Calculated properties

At the G0W0@ωB97X-D3(BJ)//ωB97X-D3(BJ) level, gaseous InH(NH3) (name: amminehydridoindium) (remark: not checked against measurements) shows a binding energy of occupied level 2, counted from the highest, with levels of like energy grouped of 10.6 eV, a binding energy of occupied level 3, counted from the highest, with levels of like energy grouped of 13.1 eV, a binding energy of occupied level 4, counted from the highest, with levels of like energy grouped of 17.6 eV, a binding energy of occupied level 5, counted from the highest, with levels of like energy grouped of 23.3 eV and a binding energy of occupied level 6, counted from the highest, with levels of like energy grouped of 28.6 eV.

At the G0W0@ωB97X-D3(BJ)//ωB97X-D3(BJ) level, gaseous SnH(SiH3) (name: hydrido(silyl)tin) (remark: not checked against measurements) shows a binding energy of occupied level 2, counted from the highest, with levels of like energy grouped of 10.1 eV, a binding energy of occupied level 3, counted from the highest, with levels of like energy grouped of 12.4 eV, a binding energy of occupied level 4, counted from the highest, with levels of like energy grouped of 15.1 eV and a binding energy of occupied level 5, counted from the highest, with levels of like energy grouped of 17.8 eV.

According to G0W0@ωB97X-D3(BJ)//ωB97X-D3(BJ), gaseous InCl2(OMe) (name: dichloro(methoxo)indium) (remark: not checked against measurements) has a binding energy of occupied level 2, counted from the highest, with levels of like energy grouped of 11.1 eV, a binding energy of occupied level 3, counted from the highest, with levels of like energy grouped of 11.9 eV, a binding energy of occupied level 4, counted from the highest, with levels of like energy grouped of 12.2 eV, a binding energy of occupied level 5, counted from the highest, with levels of like energy grouped of 12.4 eV, a binding energy of occupied level 6, counted from the highest, with levels of like energy grouped of 12.9 eV and a binding energy of occupied level 7, counted from the highest, with levels of like energy grouped of 14.2 eV.

At the G0W0@ωB97X-D3(BJ)//ωB97X-D3(BJ) level, gaseous GaMe3(AsH3) (name: (arsine)trimethylgallium) (remark: not checked against measurements) shows a binding energy of occupied level 2, counted from the highest, with levels of like energy grouped of 10.4 eV, a binding energy of occupied level 3, counted from the highest, with levels of like energy grouped of 13.2 eV, a binding energy of occupied level 4, counted from the highest, with levels of like energy grouped of 13.5 eV, a binding energy of occupied level 5, counted from the highest, with levels of like energy grouped of 13.8 eV, a binding energy of occupied level 6, counted from the highest, with levels of like energy grouped of 14.0 eV and a binding energy of occupied level 7, counted from the highest, with levels of like energy grouped of 21.2 eV.

According to G0W0@ωB97X-D3(BJ)//ωB97X-D3(BJ), gaseous CdBr2 (name: cadmium dibromide) (remark: not checked against measurements) has a binding energy of occupied level 2, counted from the highest, with levels of like energy grouped of 11.1 eV, a binding energy of occupied level 3, counted from the highest, with levels of like energy grouped of 11.7 eV, a binding energy of occupied level 4, counted from the highest, with levels of like energy grouped of 12.6 eV, a binding energy of occupied level 5, counted from the highest, with levels of like energy grouped of 19.2 eV, a binding energy of occupied level 6, counted from the highest, with levels of like energy grouped of 19.5 eV and a binding energy of occupied level 7, counted from the highest, with levels of like energy grouped of 23.8 eV.

At the G0W0@ωB97X-D3(BJ)//ωB97X-D3(BJ) level, gaseous SbH2Br (name: bromodihydridoantimony) (remark: not checked against measurements) shows a binding energy of occupied level 2, counted from the highest, with levels of like energy grouped of 10.6 eV, a binding energy of occupied level 3, counted from the highest, with levels of like energy grouped of 11.3 eV, a binding energy of occupied level 4, counted from the highest, with levels of like energy grouped of 12.5 eV, a binding energy of occupied level 5, counted from the highest, with levels of like energy grouped of 12.9 eV, a binding energy of occupied level 6, counted from the highest, with levels of like energy grouped of 18.6 eV and a binding energy of occupied level 7, counted from the highest, with levels of like energy grouped of 24.0 eV.

At the G0W0@ωB97X-D3(BJ)//ωB97X-D3(BJ) level, gaseous SrH2 (name: strontium dihydride) (remark: not checked against measurements) shows a binding energy of occupied level 2, counted from the highest, with levels of like energy grouped of 8.5 eV.

According to G0W0@ωB97X-D3(BJ)//ωB97X-D3(BJ), gaseous Zn(SiH3)2 (name: bis(silyl)zinc) (remark: not checked against measurements) has a binding energy of occupied level 2, counted from the highest, with levels of like energy grouped of 11.4 eV, a binding energy of occupied level 3, counted from the highest, with levels of like energy grouped of 12.3 eV, a binding energy of occupied level 4, counted from the highest, with levels of like energy grouped of 12.3 eV, a binding energy of occupied level 5, counted from the highest, with levels of like energy grouped of 16.8 eV, a binding energy of occupied level 6, counted from the highest, with levels of like energy grouped of 17.3 eV and a binding energy of occupied level 7, counted from the highest, with levels of like energy grouped of 17.5 eV.

According to G0W0@ωB97X-D3(BJ)//ωB97X-D3(BJ), gaseous In(O)Me (name: methyloxoindium) (remark: not checked against measurements) has a binding energy of occupied level 2, counted from the highest, with levels of like energy grouped of 10.1 eV, a binding energy of occupied level 3, counted from the highest, with levels of like energy grouped of 13.1 eV, a binding energy of occupied level 4, counted from the highest, with levels of like energy grouped of 15.2 eV, a binding energy of occupied level 5, counted from the highest, with levels of like energy grouped of 22.5 eV, a binding energy of occupied level 6, counted from the highest, with levels of like energy grouped of 23.7 eV and a binding energy of occupied level 7, counted from the highest, with levels of like energy grouped of 25.1 eV.

According to G0W0@ωB97X-D3(BJ)//ωB97X-D3(BJ), gaseous InCl3(OMe2) (name: trichloro(dimethyl ether)indium) (remark: not checked against measurements) has a binding energy of occupied level 2, counted from the highest, with levels of like energy grouped of 11.5 eV, a binding energy of occupied level 3, counted from the highest, with levels of like energy grouped of 11.8 eV, a binding energy of occupied level 4, counted from the highest, with levels of like energy grouped of 12.3 eV, a binding energy of occupied level 5, counted from the highest, with levels of like energy grouped of 12.6 eV, a binding energy of occupied level 6, counted from the highest, with levels of like energy grouped of 12.7 eV and a binding energy of occupied level 7, counted from the highest, with levels of like energy grouped of 13.8 eV.

According to G0W0@ωB97X-D3(BJ)//ωB97X-D3(BJ), gaseous InMe(PH3) (name: methyl(phosphine)indium) (remark: not checked against measurements) has a binding energy of occupied level 2, counted from the highest, with levels of like energy grouped of 10.2 eV, a binding energy of occupied level 3, counted from the highest, with levels of like energy grouped of 12.1 eV, a binding energy of occupied level 4, counted from the highest, with levels of like energy grouped of 13.0 eV, a binding energy of occupied level 5, counted from the highest, with levels of like energy grouped of 14.3 eV, a binding energy of occupied level 6, counted from the highest, with levels of like energy grouped of 20.8 eV and a binding energy of occupied level 7, counted from the highest, with levels of like energy grouped of 21.4 eV.

According to G0W0@ωB97X-D3(BJ)//ωB97X-D3(BJ), gaseous SrMe2 (name: dimethylstrontium) (remark: not checked against measurements) has a binding energy of occupied level 2, counted from the highest, with levels of like energy grouped of 7.8 eV, a binding energy of occupied level 3, counted from the highest, with levels of like energy grouped of 11.9 eV and a binding energy of occupied level 4, counted from the highest, with levels of like energy grouped of 19.7 eV.

At the G0W0@ωB97X-D3(BJ)//ωB97X-D3(BJ) level, gaseous Al(dmae) (name: (2-dimethylaminoethoxo)aluminium) (remark: not checked against measurements) shows a binding energy of occupied level 2, counted from the highest, with levels of like energy grouped of 10.1 eV, a binding energy of occupied level 3, counted from the highest, with levels of like energy grouped of 10.3 eV, a binding energy of occupied level 4, counted from the highest, with levels of like energy grouped of 11.1 eV, a binding energy of occupied level 5, counted from the highest, with levels of like energy grouped of 13.3 eV, a binding energy of occupied level 6, counted from the highest, with levels of like energy grouped of 13.5 eV and a binding energy of occupied level 7, counted from the highest, with levels of like energy grouped of 14.0 eV.

According to G0W0@ωB97X-D3(BJ)//ωB97X-D3(BJ), gaseous SnOCl2 (name: dichlorooxotin) (remark: not checked against measurements) has a binding energy of occupied level 2, counted from the highest, with levels of like energy grouped of 12.1 eV, a binding energy of occupied level 3, counted from the highest, with levels of like energy grouped of 12.7 eV, a binding energy of occupied level 4, counted from the highest, with levels of like energy grouped of 12.9 eV, a binding energy of occupied level 5, counted from the highest, with levels of like energy grouped of 13.5 eV, a binding energy of occupied level 6, counted from the highest, with levels of like energy grouped of 13.5 eV and a binding energy of occupied level 7, counted from the highest, with levels of like energy grouped of 14.4 eV.

At the G0W0@ωB97X-D3(BJ)//ωB97X-D3(BJ) level, gaseous MgCl(NCO) (name: chloro(isocyanato)magnesium) (remark: not checked against measurements) shows a binding energy of occupied level 2, counted from the highest, with levels of like energy grouped of 12.0 eV, a binding energy of occupied level 3, counted from the highest, with levels of like energy grouped of 13.0 eV, a binding energy of occupied level 4, counted from the highest, with levels of like energy grouped of 15.5 eV, a binding energy of occupied level 5, counted from the highest, with levels of like energy grouped of 16.1 eV, a binding energy of occupied level 6, counted from the highest, with levels of like energy grouped of 17.4 eV and a binding energy of occupied level 7, counted from the highest, with levels of like energy grouped of 24.4 eV.

According to G0W0@ωB97X-D3(BJ)//ωB97X-D3(BJ), gaseous InCl3(NH3) (name: amminetrichloroindium) (remark: not checked against measurements) has a binding energy of occupied level 2, counted from the highest, with levels of like energy grouped of 11.4 eV, a binding energy of occupied level 3, counted from the highest, with levels of like energy grouped of 11.6 eV, a binding energy of occupied level 4, counted from the highest, with levels of like energy grouped of 12.5 eV, a binding energy of occupied level 5, counted from the highest, with levels of like energy grouped of 13.4 eV, a binding energy of occupied level 6, counted from the highest, with levels of like energy grouped of 15.8 eV and a binding energy of occupied level 7, counted from the highest, with levels of like energy grouped of 19.2 eV.

According to G0W0@ωB97X-D3(BJ)//ωB97X-D3(BJ), gaseous SnF(NH2) (name: amidofluorotin) (remark: not checked against measurements) has a binding energy of occupied level 2, counted from the highest, with levels of like energy grouped of 10.1 eV, a binding energy of occupied level 3, counted from the highest, with levels of like energy grouped of 13.3 eV, a binding energy of occupied level 4, counted from the highest, with levels of like energy grouped of 13.9 eV, a binding energy of occupied level 5, counted from the highest, with levels of like energy grouped of 16.5 eV, a binding energy of occupied level 6, counted from the highest, with levels of like energy grouped of 26.2 eV and a binding energy of occupied level 7, counted from the highest, with levels of like energy grouped of 34.3 eV.

According to G0W0@ωB97X-D3(BJ)//ωB97X-D3(BJ), gaseous InMe2(OiPr) (name: isopropoxodimethylindium) (remark: not checked against measurements) has a binding energy of occupied level 2, counted from the highest, with levels of like energy grouped of 9.9 eV, a binding energy of occupied level 3, counted from the highest, with levels of like energy grouped of 11.8 eV, a binding energy of occupied level 4, counted from the highest, with levels of like energy grouped of 12.3 eV, a binding energy of occupied level 5, counted from the highest, with levels of like energy grouped of 12.5 eV, a binding energy of occupied level 6, counted from the highest, with levels of like energy grouped of 13.3 eV and a binding energy of occupied level 7, counted from the highest, with levels of like energy grouped of 14.0 eV.

According to G0W0@ωB97X-D3(BJ)//ωB97X-D3(BJ), gaseous SbH(NHMe)2 (name: hydridobis(methylamido)antimony) (remark: not checked against measurements) has a binding energy of occupied level 2, counted from the highest, with levels of like energy grouped of 9.4 eV, a binding energy of occupied level 3, counted from the highest, with levels of like energy grouped of 9.5 eV, a binding energy of occupied level 4, counted from the highest, with levels of like energy grouped of 11.9 eV, a binding energy of occupied level 5, counted from the highest, with levels of like energy grouped of 12.4 eV, a binding energy of occupied level 6, counted from the highest, with levels of like energy grouped of 13.9 eV and a binding energy of occupied level 7, counted from the highest, with levels of like energy grouped of 14.3 eV.